Calculated properties

We ran r2SCAN on a Ga atom (neighbours O at 1.89, 1.90, 1.92 and 2.10 Å; H at 1.71 Å; nearest metal In at 3.11 Å; 1.71 Å from the defect) at an O vacancy holding one H (charge +1; as H on metal; the missing O was bonded to 3 In and 1 Ga; nearest metals Ga at 1.9 Å, In at 2.2 Å, In at 2.4 Å, In at 2.5 Å and Ga at 3.4 Å) in amorphous mixed oxide of indium, gallium and zinc in the atomic proportions 2:1:2 (remark: not checked against measurements; a learned potential made the glass; without the cell's charged background, about 0.2 eV higher per unit of positive charge; with the core hole its sign may differ) and found that its initial-state Ga 1s binding energy relative to the average for gallium in the defect-free film is 0.56 eV and its change in the atom's initial-state Ga 1s binding energy on introducing the defect is 0.44 eV.
We ran r2SCAN on a Ga atom (bonded to 4 O; 3.28 Å from the defect) at an O vacancy holding one H (charge +1; as H on metal; the missing O was bonded to 2 In and 1 Ga; nearest metals Ga at 1.8 Å, In at 2.3 Å, In at 2.7 Å, Zn at 3.2 Å and In at 3.5 Å) in amorphous InGaZnO4 of low density (4.75 g/cm³) (remark: not checked against measurements; a learned potential made the glass; without the cell's charged background, about 0.2 eV higher per unit of positive charge; with the core hole its sign may differ) and found that its initial-state Ga 1s binding energy relative to the average for gallium in the defect-free film is 0.58 eV and its change in the atom's initial-state Ga 1s binding energy on introducing the defect is 0.21 eV.
We ran r2SCAN on a Ga atom (bonded to 4 O; 2.55 Å from the defect) at interstitial H (charge -1; as a hydroxyl; nearest metals In at 2.4 Å, In at 2.5 Å, Ga at 2.6 Å, Zn at 2.7 Å and Zn at 2.8 Å) in amorphous In-Ga-Zn oxide (In:Ga:Zn = 3:1:2) (remark: not checked against measurements; a learned potential made the glass; metals trap two of the electrons, and in HSE06 such forms are almost never as stable as charge +1; without the cell's charged background, about 0.2 eV higher per unit of positive charge; with the core hole its sign may differ) and found that its initial-state Ga 1s binding energy relative to the average for gallium in the defect-free film is -0.14 eV and its change in the atom's initial-state Ga 1s binding energy on introducing the defect is -0.13 eV.
When a Ga atom (bonded to 4 O; 3.53 Å from the defect) at an O vacancy (charge 0; the missing O was bonded to 3 Ga; nearest metals Ga at 1.5 Å, Ga at 1.8 Å, Ga at 2.1 Å, Ga at 3.2 Å and Ga at 3.5 Å) in non-crystalline In-Ga oxide of metal composition In:Ga = 1:5 is calculated with r2SCAN (remark: not checked against measurements; a learned potential made the glass; with the core hole its sign may differ), the initial-state Ga 1s binding energy relative to the average for gallium in the defect-free film is 0.34 eV and the change in the atom's initial-state Ga 1s binding energy on introducing the defect is 0.23 eV.
When a Ga atom (bonded to 5 O; 2.99 Å from the defect) at interstitial H (charge +1; as a hydroxyl; nearest metals Ga at 2.4 Å, Ga at 2.5 Å, Ga at 3.0 Å, Ga at 3.3 Å and Ga at 3.4 Å) in amorphous Ga2O3 (a-Ga2O3) is calculated with r2SCAN (remark: not checked against measurements; a learned potential made the glass; without the cell's charged background, about 0.2 eV higher per unit of positive charge; with the core hole its sign may differ), the initial-state Ga 1s binding energy relative to the average for gallium in the defect-free film is -0.17 eV and the change in the atom's initial-state Ga 1s binding energy on introducing the defect is 0.03 eV.
We ran r2SCAN on a Ga atom (bonded to 4 O; 3.29 Å from the defect) at interstitial H (charge -1; as H on metal; nearest metals In at 1.8 Å, In at 1.9 Å, Zn at 3.1 Å, In at 3.3 Å and Ga at 3.3 Å) in amorphous mixed oxide of indium, gallium and zinc in the atomic proportions 4:1:1 (remark: not checked against measurements; a learned potential made the glass; usually not the lowest form at this charge; without the cell's charged background, about 0.2 eV higher per unit of positive charge; with the core hole its sign may differ) and found that its initial-state Ga 1s binding energy relative to the average for gallium in the defect-free film is -0.31 eV and its change in the atom's initial-state Ga 1s binding energy on introducing the defect is -0.01 eV.
We ran r2SCAN on a Ga atom (bonded to 4 O; to 5 O without the defect; 2.52 Å from the defect) at interstitial H (charge +1; as a hydroxyl; nearest metals Ga at 2.5 Å, In at 2.7 Å, Ga at 2.8 Å, Zn at 2.8 Å and In at 2.9 Å) in amorphous mixed oxide of indium, gallium and zinc in the atomic proportions 2:2:1 (remark: not checked against measurements; a learned potential made the glass; without the cell's charged background, about 0.2 eV higher per unit of positive charge; with the core hole its sign may differ) and found that its initial-state Ga 1s binding energy relative to the average for gallium in the defect-free film is 0.56 eV and its change in the atom's initial-state Ga 1s binding energy on introducing the defect is 0.35 eV.
We ran r2SCAN on a Ga atom (neighbours O at 1.85, 1.91, 1.93, 1.95 and 1.96 Å; nearest metal Ga at 2.94 Å; 2.54 Å from the defect) at interstitial H (charge +1; as a hydroxyl; nearest metals Ga at 2.5 Å, Ga at 2.6 Å, In at 2.7 Å, In at 3.0 Å and In at 3.0 Å) in non-crystalline In-Ga oxide of metal composition In:Ga = 1:1 (remark: not checked against measurements; a learned potential made the glass; without the cell's charged background, about 0.2 eV higher per unit of positive charge; with the core hole its sign may differ) and found that its initial-state Ga 1s binding energy relative to the average for gallium in the defect-free film is -0.23 eV and its change in the atom's initial-state Ga 1s binding energy on introducing the defect is 0.44 eV.
When a Ga atom (bonded to 4 O; 2.51 Å from the defect) at an O vacancy holding one H (charge +1; as H on metal; the missing O was bonded to 2 Ga and 2 Zn; nearest metals Ga at 1.8 Å, Zn at 2.0 Å, Ga at 2.5 Å, Zn at 2.7 Å and Zn at 2.9 Å) in non-crystalline Ga-Zn oxide of metal composition Ga:Zn = 1:1 is calculated with r2SCAN (remark: not checked against measurements; a learned potential made the glass; without the cell's charged background, about 0.2 eV higher per unit of positive charge; with the core hole its sign may differ), the initial-state Ga 1s binding energy relative to the average for gallium in the defect-free film is 0.23 eV and the change in the atom's initial-state Ga 1s binding energy on introducing the defect is 0.16 eV.
When a Ga atom (bonded to 4 O; 2.96 Å from the defect) at interstitial H (charge -1; as H on metal; nearest metals Ga at 1.5 Å, Ga at 2.7 Å, In at 2.8 Å, Ga at 3.0 Å and Ga at 3.0 Å) in amorphous mixed oxide of indium, gallium and zinc in the atomic proportions 1:2:1 is calculated with r2SCAN (remark: not checked against measurements; a learned potential made the glass; usually not the lowest form at this charge; includes a lasting rearrangement of the glass; without the cell's charged background, about 0.2 eV higher per unit of positive charge; with the core hole its sign may differ), the initial-state Ga 1s binding energy relative to the average for gallium in the defect-free film is 0.25 eV and the change in the atom's initial-state Ga 1s binding energy on introducing the defect is -0.08 eV.
When a Ga atom (bonded to 4 O; 3.00 Å from the defect) at interstitial H (charge -1; as H on metal; nearest metals Ga at 1.6 Å, Zn at 1.8 Å, Ga at 3.0 Å, Ga at 3.3 Å and Zn at 3.4 Å) in amorphous mixed oxide of indium, gallium and zinc in the atomic proportions 1:3:2 is calculated with r2SCAN (remark: not checked against measurements; a learned potential made the glass; usually not the lowest form at this charge; without the cell's charged background, about 0.2 eV higher per unit of positive charge; with the core hole its sign may differ), the initial-state Ga 1s binding energy relative to the average for gallium in the defect-free film is 0.05 eV and the change in the atom's initial-state Ga 1s binding energy on introducing the defect is -0.03 eV.
When a Ga atom (bonded to 4 O; 2.42 Å from the defect) at an O vacancy (charge +2; the missing O was bonded to 1 Ga and 3 Zn; nearest metals Zn at 2.2 Å, Zn at 2.4 Å, Ga at 2.4 Å, Zn at 2.6 Å and Ga at 3.1 Å) in amorphous mixed oxide of indium, gallium and zinc in the atomic proportions 1:1:4 is calculated with r2SCAN (remark: not checked against measurements; a learned potential made the glass; without the cell's charged background, about 0.2 eV higher per unit of positive charge; with the core hole its sign may differ), the initial-state Ga 1s binding energy relative to the average for gallium in the defect-free film is 0.18 eV and the change in the atom's initial-state Ga 1s binding energy on introducing the defect is 0.34 eV.